Simulation summary

crystal & symmetry & theory & remark & SrCu$_{2}$O$_{3}$–PbCu$_{2}$O$_{3}$ mixing energy (Cmmm endmembers as reference) [meV per atom] \\
\hline
SrPbCu$_{4}$O$_{6}$ & C2/m & r2SCAN & doubtful: the cell and its end members may not have kept one structure & -4.081 \\